r2SCAN+rVV10 predicts that the ligand transfer F* + SiCl(CH3)3 → Cl* + SiF(CH3)3, which hands Cl to a top Si atom (originally bonded to 3 O and 1 F) on a-SiO₂ with 4.1 F/nm² (in-plane supercell area: 1.45 nm2) (remark: one patch of a glass that a learned potential made; the surface is metastable, as it has a lower form) has a length of the new Cl-Si bond in the product of 2.01 Å.